DFT results

Crystal  Symmetry  System  Functional  Remark  Result
Li7Nb12N24  P-1  in the unit cell of Li7Nb12O24  r2SCAN  -  bulk modulus 132 GPa
Ca3NdPd4  P4/mmm  -  HSE06  -  density of states within about 0.2 eV of the Fermi energy 0.640 states/eV per atom; spin polarization around the Fermi energy -49.10 %; largest single-site spin moment (m_max) 0.826 μB
Ca3V2O8  C2  -  PET-OMAD-S (machine-learned potential)  doubtful; without LO-TO splitting  maximum zone-center phonon frequency (no LO-TO splitting) 912 1/cm
MgPbMn2Te4  R3m  in the unit cell of MgHgMn2Te4  HSE12s  -  net magnetization 1.25 μ_B/atom